Simulation summary

rhombohedral Ba₂Nb₁₅O₃₂ (R3̄) by HSE06 -> hole effective mass along the heaviest direction 1.7 m0, density of states effective mass of holes 0.59 m0, VB effective density of states at 300 K 1.1e+19 cm⁻³
Bi4GeS7 (Cm) by HSE06+SOC -> hole effective mass along the heaviest direction 2.0 m0, density of states effective mass of holes 2.0 m0, VB effective density of states at 300 K 7e+19 cm⁻³
chalcopyrite CdSnAs2 (I-42d) by HSE06+SOC -> hole effective mass along the heaviest direction 0.42 m0, density of states effective mass of holes 0.28 m0, VB effective density of states at 300 K 3.7e+18 cm⁻³; vs lab value: hole mass 0.027 m_e (density-of-states, second valence band, transport)
tetragonal CuIn₃As₂Se₂ (P4̄m2) by HSE06+SOC -> hole effective mass along the heaviest direction 0.67 m0, density of states effective mass of holes 0.85 m0, VB effective density of states at 300 K 2e+19 cm⁻³
Cu2HgGeTe3S (Cm) by HSE06+SOC -> hole effective mass along the heaviest direction 0.91 m0, density of states effective mass of holes 0.33 m0, VB effective density of states at 300 K 4.9e+18 cm⁻³
BiSbTe3 (P2/m) by HSE06+SOC -> hole effective mass along the heaviest direction 0.29 m0, density of states effective mass of holes 0.79 m0, VB effective density of states at 300 K 1.8e+19 cm⁻³; vs lab value: BiSbTe3 (R-3m): hole mass 0.14 m_e (single crystal, cyclotron mass, field normal to sample surface, p-type metallic sample, Shubnikov-de Haas oscillations)
monoclinic TiSnS₄ (C2/m) by HSE06+SOC -> hole effective mass along the heaviest direction 3.3 m0, density of states effective mass of holes 1.6 m0, VB effective density of states at 300 K 5.3e+19 cm⁻³
HgIn4As4Se (R3m) by HSE06+SOC -> hole effective mass along the heaviest direction 1.4 m0, density of states effective mass of holes 0.34 m0, VB effective density of states at 300 K 5.1e+18 cm⁻³
triclinic Bi₃IrO₇ (P1̄) by HSE06 -> hole effective mass along the heaviest direction 8.3 m0, density of states effective mass of holes 1.9 m0, VB effective density of states at 300 K 6.4e+19 cm⁻³
Ag2CuSbS4 (I-42m) by HSE06+SOC -> hole effective mass along the heaviest direction 0.68 m0, density of states effective mass of holes 1.0 m0, VB effective density of states at 300 K 2.7e+19 cm⁻³
hexagonal Ce₃AgSiS₇ (P6₃) by HSE06 -> hole effective mass along the heaviest direction 6.4 m0, density of states effective mass of holes 2.2 m0, VB effective density of states at 300 K 8.2e+19 cm⁻³